Calculated properties

orthorhombic Ir2Cu3Zn3 (Pmmm); DFT (r2SCAN); spectral width of the hyperbolic regime 0.00 eV; average interband contribution to Im(ε) in the 800–2500 nm range 23
orthorhombic Hf6NiRh5 (Immm); DFT (r2SCAN); spectral width of the hyperbolic regime 0.00 eV; average interband contribution to Im(ε) in the 800–2500 nm range 42
Nb12PdAl3 (Pmmm); DFT (r2SCAN); spectral width of the hyperbolic regime 0.00 eV; average interband contribution to Im(ε) in the 800–2500 nm range 62
tetragonal NiAl5 (I4/mcm); DFT (r2SCAN); spectral width of the hyperbolic regime 0.00 eV; average interband contribution to Im(ε) in the 800–2500 nm range 58
tetragonal Zr3AuZn2 (P4/mmm); DFT (r2SCAN); spectral width of the hyperbolic regime 0.00 eV; average interband contribution to Im(ε) in the 800–2500 nm range 36
orthorhombic YNiGa2 (Cmcm); DFT (r2SCAN); spectral width of the hyperbolic regime 0.00 eV; average interband contribution to Im(ε) in the 800–2500 nm range 27
orthorhombic YAl (Pbcm); DFT (r2SCAN); spectral width of the hyperbolic regime 0.00 eV; average interband contribution to Im(ε) in the 800–2500 nm range 40
hexagonal La3Ni2Ga3 (P-62m); DFT (r2SCAN); spectral width of the hyperbolic regime 0.00 eV; average interband contribution to Im(ε) in the 800–2500 nm range 49
rhombohedral SrPdGa2 (R-3m); DFT (r2SCAN); spectral width of the hyperbolic regime 0.25 eV; average interband contribution to Im(ε) in the 800–2500 nm range 22
rhombohedral SrCo2Si (R-3m); DFT (r2SCAN); spectral width of the hyperbolic regime 0.49 eV; average interband contribution to Im(ε) in the 800–2500 nm range 10
Mg14ZrAl (Amm2); DFT (r2SCAN); spectral width of the hyperbolic regime 0.00 eV; average interband contribution to Im(ε) in the 800–2500 nm range 72
NiPt2In4 (R-3m); DFT (r2SCAN); spectral width of the hyperbolic regime 0.00 eV; average interband contribution to Im(ε) in the 800–2500 nm range 39
orthorhombic CaLaAg4 (Imm2); DFT (r2SCAN); spectral width of the hyperbolic regime 0.00 eV; average interband contribution to Im(ε) in the 800–2500 nm range 38
orthorhombic IrIn3F (Cmmm); r2SCAN+rVV10; spectral width of the hyperbolic regime 0.18 eV; average interband contribution to Im(ε) in the 800–2500 nm range 2.4
monoclinic La8PdSn2 (C2/m); DFT (r2SCAN); spectral width of the hyperbolic regime 0.00 eV; average interband contribution to Im(ε) in the 800–2500 nm range 44
triclinic Mg5Ag4Zn2 (P-1); DFT (r2SCAN); spectral width of the hyperbolic regime 0.00 eV; average interband contribution to Im(ε) in the 800–2500 nm range 23